## InGaZnO4 in P2/m, Al on Zn's site next to interstitial O, Ga and Zn ordered in rows, charge 0, spin 1/2, about C1 symmetry, nucleus: In with 6 O at 2.16 to 2.23 Å, 3.44 Å from the atom with the most spin
r2SCAN on HSE06 geometries results
remark: this charge is never the stable one
e²Qq/h of ¹¹⁵In: 131 MHz
net spin within the atom's Voronoi cell: 0.000 electrons

## bixbyite In2O3 in Ia-3, Ga on In's site next to a vacancy of In, charge 0, spin 1/2, on the In site with 6 O at a mean 2.19 Å and the In site with 6 O at a mean 2.19 Å, about C1 symmetry, nucleus: In with 6 O at 2.09 to 2.49 Å, 2.49 Å from the atom with the most spin
PBEsol on HSE06 geometries results
e²Qq/h of ¹¹⁵In: 258 MHz
net spin within the atom's Voronoi cell: -0.001 electrons